Calculated properties

TaMoW2 (space group Fm-3m, cubic) by PBEsol+SOC => average vF 7.471 10⁵ m/s
PdNiAuIn (space group Pmmm, orthorhombic), (001) plane strained biaxially by -3% by DFT (PBEsol) (remark: doubtful) => average vF 4.364 10⁵ m/s